When the ligand transfer F* + CH3COOH → CH3COO* + HF, which hands CH3COO to a top Si atom (originally bonded to 3 O and 1 F) on α-cristobalite SiO$_2$(101), θ(F) = 4.9 nm⁻² (1.63 nm^2 surface supercell) is calculated with r2SCAN+rVV10, the TS Bader partial charge on the reacting Si atom is 3.36 e, the TS Bader partial charge on the reacting F atom is -0.79 e and the TS Bader partial charge on the reacting H atom is 0.71 e.